Simulation summary

hybrid DFT (HSE06) run on Hf₄NiSi (No. 124) finished: DOS near E_F (about ±0.4 eV) = 0.677 states/eV per atom
hybrid DFT (HSE06) run on Ta₇Nb (No. 139), Zr_Ta center (site 1 of 3), Zr doping level: 7.14% finished: DOS near E_F (about ±0.4 eV) = 1.144 states/eV per atom
hybrid DFT (HSE06) run on Ti₃O₄ (No. 139), S_O center (4-fold site), 1/20 substitution (remark: doubtful: the cells may differ in a second way, such as a distortion that only some of them made, so their differences needn't come from the stated change) finished: DOS near E_F (about ±0.4 eV) = 0.210 states/eV per atom
vdW-DF-cx run on La2Ir2Pt4Zn (C2/m) finished: DOS near E_F (about ±0.4 eV) = 0.792 states/eV per atom
DFT (PBEsol) run on LaRu₂Ga₂ (No. 139), Au_Ru center, 1/10 substitution finished: DOS near E_F (about ±0.4 eV) = 0.630 states/eV per atom
DFT (r2SCAN) run on YHf₂Rh₃ (No. 123) finished: DOS near E_F (about ±0.4 eV) = 0.663 states/eV per atom
MS-B86bl run on Zr₂Nb₂CN (No. 99) finished: DOS near E_F (about ±0.4 eV) = 0.665 states/eV per atom
DFT (r2SCAN) run on La₂Ni₃ZnSi₄ (No. 21) finished: DOS near E_F (about ±0.4 eV) = 0.406 states/eV per atom
hybrid DFT (HSE06) run on Ca₂GaAl₂ (No. 12) finished: DOS near E_F (about ±0.4 eV) = 0.340 states/eV per atom
r²SCAN+rVV10 run on Cr2GaC MAX phase (P63/mmc), Pb substituting for Ga, 1 in 8 finished: DOS near E_F (about ±0.4 eV) = 0.705 states/eV per atom, spin polarization around the Fermi energy = 55.13 %, net spin magnetization integrated over the cell = 31.66 μ_B, maximum spin magnetic moment on a single atom = 2.119 μ_B
DFT (r2SCAN) run on CrPt₁₂Pd₃ (No. 123), Fe_Pt center (site 2 of 5), Fe doping level: 8.33% finished: DOS near E_F (about ±0.4 eV) = 1.018 states/eV per atom, spin polarization around the Fermi energy = 9.44 %, net spin magnetization integrated over the cell = 9.105 μ_B, maximum spin magnetic moment on a single atom = 3.585 μ_B
DFT (LDA) run on TiMo₂AlC₂ (No. 194), Pb_Mo center, 1/16 substitution finished: DOS near E_F (about ±0.4 eV) = 0.470 states/eV per atom
DFT (r2SCAN) run on MgY₄Te₅ (No. 87), Bᵢ⁰ center, supercell of 30 atoms finished: DOS near E_F (about ±0.4 eV) = 0.417 states/eV per atom
r²SCAN+SOC run on Ti3TaC2N2 (R-3m) finished: DOS near E_F (about ±0.4 eV) = 0.360 states/eV per atom
r²SCAN+rVV10 run on cubic perovskite KCuF₃, V_Cu⁰ center, supercell of 40 atoms finished: DOS near E_F (about ±0.4 eV) = 0.307 states/eV per atom
MN15-L run on SnGeSi (No. 164) finished: DOS near E_F (about ±0.4 eV) = 0.215 states/eV per atom
DFT (r2SCAN) run on PdCu₅Zn₆ (No. 65), Cᵢ⁰ center, supercell of 36 atoms finished: DOS near E_F (about ±0.4 eV) = 0.262 states/eV per atom
DFT (r2SCAN) run on NbRh (No. 10), Cu_Rh center (site 2 of 2), 1/12 substitution finished: DOS near E_F (about ±0.4 eV) = 0.878 states/eV per atom
r²SCAN+SOC run on Hf₃Zr₃C₂N₄ (No. 156), V_C⁰ center (next to 6 Zr), supercell of 36 atoms finished: DOS near E_F (about ±0.4 eV) = 0.262 states/eV per atom
hybrid DFT (HSE06) run on ScHf₂N₃ (No. 164), Bi_Hf center, 1/8 substitution finished: DOS near E_F (about ±0.4 eV) = 0.206 states/eV per atom
DFT (r2SCAN) run on Ti2Pt9In (P4/mmm), neutral Pt vacancy (site 4 of 4), 24-atom cell finished: DOS near E_F (about ±0.4 eV) = 0.410 states/eV per atom
vdW-DF-C09 run on CoNi₂Sb (No. 123), Sn_Sb center, Sn doping level: 25% finished: DOS near E_F (about ±0.4 eV) = 1.057 states/eV per atom
DFT (PBEsol) run on AuInSn (Cm), Pb substituting for In (site 2 of 4), 1 in 12 finished: DOS near E_F (about ±0.4 eV) = 0.377 states/eV per atom
SG4 run on Y₃ScSb₃Te (No. 38) finished: DOS near E_F (about ±0.4 eV) = 0.318 states/eV per atom